Calculated properties

compound; space group; method; remark; result
Sr2MnTaO6; I4/mmm; r2SCAN+U; -; sizes of spin moments (with spin-orbit coupling, Mn) 3.28 μB
Au2InSb; Pm; HSE06; -; theoretical band gap with spin-orbit coupling 0.00 eV
rhombohedral PuK₃Rb₃Br₈; R3̄m, No. 166; r2SCAN+U; -; "other spins edge below the valence band top 4.49 eV; other spins edge above the conduction band bottom 0.10 eV"
KCmS2; R-3m; HSE06; -; theoretical band gap 3.09 eV
tetragonal CuTaSi₂; P4/nmm, No. 129; r2SCAN; -; "shear modulus 112 GPa; Young's modulus 278 GPa; Poisson ratio 0.24; density 9.00 g/cm³; hydrostatic bulk modulus 180 GPa; universal anisotropy index 0.26"
cubic FeCu₆O₈; Fm3̄m, No. 225; r2SCAN+U; -; volume 12.3 Å³ per atom
trigonal IrCoPrO₆; P312, No. 149; r2SCAN+U shifted to the HSE06 gap; 4f levels left out; "theoretical onset above band gap 0.15 eV; onset of direct absorption at 10 per μm 2.01 eV; direct absorption at 589 nm 8.2 per μm; efficiency of an ideal solar cell 0.5 μm thick by direct absorption 22.1 %"
orthorhombic Nb₆Ta₅Ti; Immm, No. 71; r2SCAN; -; "states at the Fermi level per eV per atom of its element (Ti 3d) 1.86; states at the Fermi level per eV per atom of its element (Ta 5d) 1.13; states at the Fermi level per eV per atom of its element (Nb 4d) 1.25"
rhombohedral TbCe₃Na₄S₈; R3̄m, No. 166; r2SCAN; -; "electrons per atom (filled shells, Ce 5d) 1.7; electrons per atom (filled shells, Ce 4f) 1.2; band centre from the valence band top (filled shells, Ce 4f) -0.34 eV; electrons per atom (filled shells, Tb 5d) 1.7; electrons per atom (filled shells, S 3p) 4.8; band centre from the valence band top (filled shells, S 3p) -3.20 eV"
tetragonal Pt₄SrSi₄; I4/m, No. 87; r2SCAN; -; "electrons per atom (filled shells, Pt 5d) 9.0; band centre from the Fermi level (filled shells, Pt 5d) -4.79 eV; electrons per atom (filled shells, Si 3p) 2.9; band centre from the Fermi level (filled shells, Si 3p) -5.08 eV"
orthorhombic EuSr₂Na₃Sb₂As; Amm2, No. 38; r2SCAN+rVV10; -; formation energy -1.02 eV per atom
monoclinic TcFr₃O₃; P2₁/m, No. 11; r2SCAN+rVV10; -; hole mass (along b) 3.6 m_e
triclinic SrMoP₂O₈; P1̄, No. 2; r2SCAN+U; -; hole mass (at 2° from a) 14 m_e
orthorhombic BaLiRb₂Cl₅; Cmc2₁, No. 36; r2SCAN+rVV10; -; "electron density of states mass 0.53 m_e; effective density of conduction states at 300 K 9.6e+18 per cm³; distance to the next conduction band 0.18 eV; hole mass 3.2 m_e; hole density of states mass 3.2 m_e; effective density of valence states at 300 K 1.4e+20 per cm³"
orthorhombic SnPt₃Rh₂; Fddd, No. 70; r2SCAN; -; "magnetisation 0.22 T; spin polarisation at Fermi level -28 %"
K2Be2AmF8; R-3m; r2SCAN; -; mean electron effective mass 0.56 electron masses
monoclinic Mo₃Ta₄Ti₄; C2/m, No. 12; r2SCAN; -; formation energy -0.06 eV per atom
orthorhombic AlCaAs; Pnma, No. 62; r2SCAN; -; "absorption of a small sphere in water (400 to 700 nm) 8.6 μm²/μm³; absorption of a small sphere in water (700 to 1350 nm) 4.8 μm²/μm³"
monoclinic TaLi₃O₄; P2/c, No. 13; r2SCAN; -; "elastic constant (C11) 177 GPa; elastic constant (C12) 54.6 GPa; elastic constant (C13) 37.5 GPa; elastic constant (C22) 195 GPa; elastic constant (C23) 47.7 GPa; elastic constant (C33) 271 GPa"
Ca2Y2In3; R-3m; r2SCAN; -; "electrons per atom (filled shells, Y 4d) 2.0; band centre from the Fermi level (filled shells, Y 4d) -1.87 eV; electrons per atom (filled shells, In 5s) 1.3; band centre from the Fermi level (filled shells, In 5s) -5.59 eV; electrons per atom (filled shells, In 5p) 2.7; band centre from the Fermi level (filled shells, In 5p) -1.66 eV"
tetragonal ZnAuScCa; P4mm, No. 99; r2SCAN; -; "states at the Fermi level per eV per atom of its element (Ca 3d) 0.49; states at the Fermi level per eV per atom of its element (Sc 3d) 0.84; states at the Fermi level per eV per atom of its element (Au 5d) 0.060; states at the Fermi level per eV per atom of its element (Zn 3d) 0.010"
tetragonal CuPdBaSi₂; I4̄m2, No. 119; r2SCAN; -; "mean Bader basin volume (Ba) 23.4 Å³; mean Bader basin volume (Pd) 20.5 Å³; mean Bader basin volume (Cu) 15.3 Å³; mean Bader basin volume (Si) 19.2 Å³"
triclinic C₆H₅BKN₃; P1̄, No. 2; r2SCAN+rVV10; -; "nearest neighbours (C–H) 1.08 Å; nearest neighbours (C–N) 1.15 Å; nearest neighbours (B–C) 1.58 Å; nearest neighbours (K–N) 2.73 Å"
monoclinic Sn₂MnSr₂O₈; C2/m, No. 12; r2SCAN+U; -; "elastic constant (C11) 171 GPa; elastic constant (C12) 67.1 GPa; elastic constant (C13) 74.1 GPa; elastic constant (C22) 230 GPa; elastic constant (C23) 103 GPa; elastic constant (C33) 176 GPa"
orthorhombic AuPd₂Sc; Pmmn, No. 59; r2SCAN; -; "mean Bader charge (Sc) 1.69 e; mean Bader charge (Pd) -0.50 e; mean Bader charge (Au) -0.69 e"
orthorhombic RhMgPr; Pnma, No. 62; r2SCAN; -; bulk modulus 77 GPa
monoclinic Sn₃HgSbP; P2₁/m, No. 11; r2SCAN+rVV10; -; "permittivity at 633 nm (ε1) -6.9; permittivity at 633 nm (ε2) 35"
La6Sb3AsP2; C2/m; r2SCAN+rVV10; -; "field gradient Vzz (As) -0.60 ×10²¹ V/m²; field gradient's asymmetry (As) 0.76; quadrupole coupling size (As) 4.49 MHz; highest NQR line (As) 2.45 MHz; field gradient Vzz (P) -0.29 ×10²¹ V/m²; field gradient's asymmetry (P) 0.39"
MgCuGa; Pnma; r2SCAN; -; "width of hyperbolic range 0.00 eV; mean interband ε2 from 800 to 2500 nm 54"
In2Ga3; R-3m; r2SCAN; -; "field gradient Vzz (Ga) 1.89 ×10²¹ V/m²; field gradient's asymmetry (Ga) 0.32; quadrupole coupling size (Ga) 7.82 MHz; highest NQR line (Ga) 3.98 MHz"
La3Ge3Cl2; C2/m; r2SCAN+rVV10; -; states at the Fermi level 0.27 per eV per atom
cubic PdMn₂Te₄; Fd3̄m, No. 227; r2SCAN+rVV10; -; "field gradient Vzz (Mn) -0.44 ×10²¹ V/m²; field gradient's asymmetry (Mn) 0.00; quadrupole coupling size (Mn) 3.53 MHz; highest NQR line (Mn) 1.06 MHz; field gradient Vzz (Pd) 0.00 ×10²¹ V/m²; field gradient Vzz (Te) 3.60 ×10²¹ V/m²"